Computed values

* barium calcium copper phosphide BaCaCu$_{2}$P$_{2}$ (P$\bar{3}$m1, No. 164): r2SCAN-L cell volume per atom 21 Å3/atom